formula & functional & site-resolved spin magnetic moment of O [μB] \\
\hline
tetragonal cesium superoxide & vdW-DF-cx & 0.33 \\